Computed values

hcp-Ru STGB (11-22)[1-100] with In solute, most stable site, one solute atom per 0.95 nm² | r2SCAN | shortest In-Ru distance from the solute 2.69 Å | Bader charge of the In solute 0.58 e | Voronoi volume of the In solute 15.4 Å³